Computed values

According to r²SCAN, LaNi2Ga4 [No. 62] has a ΔE_f of -0.6 eV/atom.

At the r²SCAN level, RbNaYF5 [C2/c] shows a m_e* of 0.61 m₀.